crystal & symmetry & system & functional & result \\
\hline
BeF2 (beryllium fluoride) & C2/m, monoclinic & (110)-oriented surface & r2SCAN+rVV10 & ionization potential (IP) 10.52 eV \\
B2SO6 & P2_1/c, monoclinic & - & r2SCAN+rVV10 & volumetric mass density 2.38 g/cc; E_hull (compound itself excluded from the hull) 34 meV atom⁻¹; crystal binding energy relative to isolated atoms 5.61 eV atom⁻¹ \\
(110)-oriented Mg2Ir5AlB2 surface & P4/mbm, tetragonal & - & RPBE & DFT (RPBE) adsorption energy for O* -0.88 eV; DFT (RPBE) adsorption energy for C* 1.22 eV; DFT-RPBE ΔΔE_ads(C − O) 2.10 eV \\
Ga23Si2As12P11 & P3m1 & - & a fit to the RPA's screening (on r2SCAN's bands) & inverse screening length μ 1.21 Å⁻¹ \\